Computed values

Calculations on interstitial O near the interface of SiO2 on the polar faces of 4H-SiC (d = 4.9 Å into 4H-SiC, interface 2, 4H-SiC (000-1) (C face)/SiO2, q = +2: bonded to 1 C + 2 Si, q = -2: bonded to 3 Si) with hybrid DFT (HSE06) (remark: one site in one model; a metastable level; this method missed its lab check; includes rebonding) yield an ε_vert(-2 → -1) − E_VBM of 4H-SiC of 0.76 eV, a lattice relaxation energy following the vertical -2 → -1 transition of 1.41 eV and a configuration coordinate displacement ΔQ for the -1/-2 transition of 7.6 amu^½ Å.